Computed values

ordered Sn$_{0.375}$Ge$_{0.625}$Te (space group Cm, No. 8) / r2SCAN+rVV10 (remark: doubtful: it includes the strain energy of another functional's geometry) / E$_{mix}$ (ref. SnTe and GeTe, both Pnma) 19.47 meV atom⁻¹